Crystal	Space group	Case	Theory	Result
trigonal BaTi3S6	P-31m, trigonal	-	PBE	mass density 3.31 g/cm^3; E_compound − E_competing phases 4 meV per atom; atomization energy per atom 5.19 eV/atom; total density of states (TDOS) at E_F 0.55 per eV per atom
(110) orthorhombic DyNiGe2 surface	Cmcm, orthorhombic	treated as non-magnetic	r2SCAN	surface energy γ 1.20 J/m^2
monoclinic Cd(HF)(AsF6)2	P2_1/c, monoclinic	-	PBE0	formation energy -2.18 eV/atom
rhombohedral CuSbI	R-3m, rhombohedral	-	HSE06+D3	mean atomic volume 27.7 Å3/atom
Y2GeI2	R-3m	-	r2SCAN+rVV10	mean atomic volume 32.4 Å3/atom
tetragonal LaW4Al8	I4/mmm, tetragonal	-	the learned potential PET-MAD, at its own relaxed structure and not DFT's	equilibrium volume predicted by a machine-learned interatomic potential 17.46 Å3/atom; ML-potential energy of formation for structures optimised with the same potential -0.176 eV/atom; MLIP energy above competing phases (MLIP-relaxed structures) 86 meV per atom
monoclinic TaWSi4	C2/m, monoclinic	H at an interstitial site	r2SCAN	H binding energy (one added atom) -0.78 eV; relaxation volume Ω_rel of an interstitial hydrogen atom 2.4 Å^3; change in total magnetization of the cell upon insertion of one H atom 0.00 Bohr magnetons
trigonal CsAlMo2O8 (cesium aluminum molybdate)	P-3m1, trigonal	-	DD-r2SCANH with spin-orbit coupling	calculated bandgap 7.41 eV
cubic ordered InBr0.5Cl0.5	Fm-3m, cubic	-	HSE06	calculated bandgap 1.46 eV
(210) orthorhombic YbRhGe surface	Pnma, orthorhombic	-	r2SCAN	surface energy γ 1.34 J/m^2
monoclinic YTeCl	P2_1/m, monoclinic	-	vdW-DF-cx	calculated bandgap 1.49 eV
tetragonal Ti2CoGa8	P4/mmm, tetragonal	-	r2SCAN	formation energy -0.33 eV/atom